Formula & System & Theory & Remark & Standard Gibbs energy change at 25 °C [kJ/mol] \\
\hline
octahedral-to-trigonal-bipyramidal conversion [CdCl₂(H₂O)₄] → [CdCl₂(H₂O)₃] in water (both S = 0) & mass-balanced with liquid-phase water & LC-ωPBE-D3(BJ)/SMD//B3LYP-D4 with no outer waters & not checked against measurements & -11.1 \\
aqueous conversion of [Cu(C2H4NO2)(H2O)3]⁺ (square pyramidal, doublet, ligand bound by 1 O on N and 1 carbonyl O, protonated at amide N) to [Cu(C2H4NO2)(H2O)2]⁺ (square planar, doublet, ligand bound by 1 O on N and 1 carbonyl O, protonated at amide N) & balanced by liquid water; ligand, in any protonation state: acetohydroxamate & LC-ωPBE-D3(BJ)/SMD//B3LYP-D4 with no outer waters & not checked against measurements & 3.4 \\
aqueous conversion of [Pb(C3H4N2)(H2O)3]²⁺ (distorted seesaw, singlet, ligand bound by 1 ring N, protonated at ring N) to [Pb(C3H4N2)(H2O)5]²⁺ (pentagonal pyramidal, singlet, ligand bound by 1 ring N, protonated at ring N) & balanced by liquid water; ligand, in any protonation state: imidazole & PBE0-D3(BJ)/SMD//B3LYP-D4 with no outer waters & not checked against measurements & 16.2 \\
aqueous conversion of [Zr(C2H4NO2)2(OH)2(H2O)] (capped octahedral, singlet, ligand bound by 2 amine N and 2 carboxyl O) to [Zr(C2H4NO2)(C2H5NO2)(OH)3(H2O)] (octahedral, singlet, ligand bound by 2 carboxyl O, protonated at amine N) & balanced by liquid water; ligand, in any protonation state: glycinate & ωB97M-V/SMD//B3LYP-D4 with no outer waters & not checked against measurements & 14.1 \\
aqueous conversion of [AsO2(C2H3O2)(OH)]⁻ (distorted tetrahedral, singlet, ligand bound by 1 carboxyl O) to [AsO(C2H3O2)(OH)3]⁻ (trigonal bipyramidal, singlet, ligand bound by 1 carboxyl O) & balanced by liquid water; ligand, in any protonation state: acetate & ωB97M-V/SMD//B3LYP-D4 with no outer waters & not checked against measurements & 8.1 \\
aqueous conversion of [Zr(H2NSO3)(OH)3(H2O)3] (capped octahedral, singlet, ligand bound by 1 sulfuryl O) to [Zr(H2NSO3)(OH)3(H2O)2] (octahedral, singlet, ligand bound by 1 sulfuryl O) & balanced by liquid water; ligand, in any protonation state: sulfamate & LC-ωPBE-D3(BJ)/SMD//B3LYP-D4 with no outer waters & not checked against measurements & -21.9 \\
aqueous conversion of [SbCl3(H2O)] (seesaw, singlet) to [SbCl3(H2O)2] (square pyramidal, singlet) & mass-balanced with liquid-phase water & ωB97M-V/SMD//B3LYP-D4 with 12 explicit outer waters and a learned potential's vibrations & not checked against measurements; unsure by about 10 kJ/mol & 11.0 \\
aqueous conversion of [B(C4H4O6)(OH)] (trigonal planar, singlet, ligand bound by 2 alcohol O, protonated at carboxyl O ×2) to [B(C4H5O6)(OH)2] (trigonal planar, singlet, ligand bound by 1 alcohol O, protonated at alcohol O and carboxyl O ×2) & balanced by liquid water; ligand, in any protonation state: L-tartrate & ωB97M-V/SMD//B3LYP-D4 with no outer waters & not checked against measurements & 8.3 \\
aqueous conversion of [Sn(HO2)(OH)4(H2O)]⁻ (octahedral, singlet, ligand bound by 1 O, protonated at O) to [Sn(H2O2)(OH)5]⁻ (octahedral, singlet, ligand bound by 1 OH, protonated at O and coordinated O) & balanced by liquid water; ligand, in any protonation state: peroxide & r2SCAN-D4/SMD//B3LYP-D4 with no outer waters & not checked against measurements & 10.4 \\
octahedral-to-trigonal-bipyramidal conversion [InCl₂(OH)(H₂O)₃] → [InCl₂(OH)(H₂O)₂] in water (both S = 0) & mass-balanced with liquid-phase water & LC-ωPBE-D3(BJ)/SMD//B3LYP-D4 with no outer waters & not checked against measurements & -6.1 \\
aqueous conversion of [Co(SO4)2(H2O)4]²⁻ (octahedral, quartet, ligand bound by 2 sulfuryl O) to [Co(SO4)2(H2O)3]²⁻ (square pyramidal, quartet, ligand bound by 2 sulfuryl O) & balanced by liquid water; ligand, in any protonation state: sulfate & r2SCAN-D4/SMD//B3LYP-D4 with no outer waters & not checked against measurements & 18.8 \\
the aqueous conversion of [Fe(C4H3O6)(H2O)3] (octahedral, sextet, ligand bound by 1 alcohol O and 2 carboxyl O, protonated at alcohol O) to [Fe(C4H4O6)(OH)(H2O)4] (octahedral, sextet, ligand bound by 1 carboxyl O, protonated at alcohol O ×2) & balanced by liquid water; ligand, in any protonation state: L-tartrate & PBE0-D3(BJ)/SMD//B3LYP-D4 with no outer waters & not checked against measurements & 30.6 \\